Calculated properties

r2SCAN+rVV10 run on MoWSe2Te2 (P-6m2) finished: lowest optical phonon at the zone centre (negative if imaginary) = 22.49 cm⁻¹